Simulation summary

At the GGA-PBEsol level, Ag2CdGeSe3Te in Cm (under biaxial strain of +1.6% in the (010) plane, other dimensions fixed) shows an energy relative to the unstrained structure of 4.906 meV/atom and a half-trace of the in-plane stress tensor (compression negative) of 1.764 GPa.
At the rVV10 level, Ga4Al4TeSe7 in P3m1 (-1% uniaxial strain along [11-20]) shows an energy relative to the unstrained structure of 0.649 meV/atom and a σ_uniaxial (tensile > 0) of -0.798 GPa.
According to PET-OMat-S (machine-learned potential), InSb (biaxial ε∥ = +1.5%, (111) plane) has an energy relative to the unstrained structure of 3.546 meV/atom and a half-trace of the in-plane stress tensor (compression negative) of 1.009 GPa.
According to SG4, Zn3Ga2Se6 in R3 (uniaxial [0001] strain of +2%) has an energy relative to the unstrained structure of 2.488 meV/atom and a σ_uniaxial (tensile > 0) of 1.818 GPa.
According to GFN1-xTB (tight binding), α-Ga2O3 in R-3c (+2% biaxial strain in the (10-10) plane) has an energy relative to the unstrained structure of 3.382 meV/atom and a half-trace of the in-plane stress tensor (compression negative) of 2.170 GPa.
At the vdW-DF3-opt1 level, TlSiS3 in P-31m (biaxial ε∥ = +1%, (0001) plane) shows an energy relative to the unstrained structure of 1.507 meV/atom and a half-trace of the in-plane stress tensor (compression negative) of 1.156 GPa.
According to GFN1-xTB (tight binding), 4H-Ge (-2.4% [11-20] uniaxial strain, lateral dimensions fixed) has an energy relative to the unstrained structure of 5.403 meV/atom and a σ_uniaxial (tensile > 0) of -3.055 GPa.
According to LDA, Mg2CdZn2S5 in I-4m2 (-1.5% biaxial strain in the (001) plane) has an energy relative to the unstrained structure of 1.974 meV/atom and a half-trace of the in-plane stress tensor (compression negative) of -1.011 GPa.